Simulation summary

Formula & Space group & Case & Theory & Remark & Result & expt. \\
\hline
GaAl$_2$As$_2$Sb & #119 & at 3 gigapascals & r2SCAN meta-GGA & - & ΔV/V$_0$ -4.026 % & - \\
Sb4Se3 & R-3m & +2% uniaxial strain along [1-100], other dimensions held & rev-vdW-DF2 & - & wavenumber of the lowest-lying optical phonon at the Brillouin zone centre (negative if imaginary) 27.41 cm⁻¹ & - \\
HfMoS2Te2 & P-3m1 & - & r2SCAN+rVV10 & doubtful: it relaxed to a cell whose proportions differ from the given one's by over 8% & magnetic moment 0.00 μB/atom & - \\
BaSi2 & P4332 & - & r2SCAN meta-GGA & - & a-axis length 6.740 angstrom; crystallographic density D$_x$ 4.198 g/cc; ⟨d$_{NN}$⟩ 2.766 angstrom; minimum first-shell coordination distance d$_{min}$ of Si 2.451 angstrom; maximum distance from Si to its first-shell neighbors 2.451 angstrom & a = 6.715 Å (cubic SrSi2 type, metastable phase); BaSi2 (orthorhombic BaSi2 type, Pnma): density = 3.68 g/cm³ \\
Co$_5$As & #65 & - & GGA-PBEsol & - & a-axis length 3.496 angstrom; b lattice parameter 10.63 angstrom; length of lattice vector c 3.469 angstrom; crystallographic density D$_x$ 9.522 g/cc; ⟨d$_{NN}$⟩ 2.416 angstrom & - \\
LuNiF$_6$ & #148 & - & r2SCAN meta-GGA & doubtful: the cell isn't fully relaxed & cell volume per atom 13.4 Å3/atom & - \\
Tl$_2$SBr$_6$ & #225 & - & LC-ωPBE & - & cell volume per atom 30.3 Å3/atom & - \\
SrCaMg$_4$In$_2$Sn$_2$ & #38 & - & HSE06 hybrid DFT & - & cell volume per atom 27.4 Å3/atom & - \\
MnIn2S2Se2 & P1 & on the lattice of MnGa2S2Se2 & M08-HX & - & magnetic moment 0.71 μB/atom & - \\
Na$_2$AuCuTe$_2$ & #187 & - & HSE06 hybrid DFT & - & calculated E$_g$ (direct) 0.196 eV & - \\
Ag$_4$Al & #71 & at 10 gigapascals & WC & - & electronic DOS in a window of about ±0.2 eV centered on the Fermi energy 0.231 states/eV per atom & - \\
inverse Heusler Mn$_2$FeAl & #216 & - & GGA-PBEsol & doubtful & crystallographic density D$_x$ 7.090 g/cc; ⟨d$_{NN}$⟩ 2.447 angstrom; a-axis length 5.652 angstrom; avg. NN distance at the Al site (8 neighbors) 2.447 angstrom & - \\
Zn4SSe2Te & Cm & - & HSE06 hybrid DFT & - & calculated band gap 1.99 eV & - \\
SnPbGe10 & Cm & - & r2SCAN+rVV10+SOC & - & calculated band gap 0.00 eV & - \\
Rb$_2$K$_2$SeS & #31 & biaxially strained by +1% in the (010) plane & r2SCAN meta-GGA & without LO-TO splitting & maximum zone-center phonon frequency (no LO-TO splitting) 184 cm⁻¹ & - \\
YAu$_2$AgGa$_2$ & #164 & - & r2SCAN meta-GGA & - & cell volume per atom 19.0 Å3/atom & - \\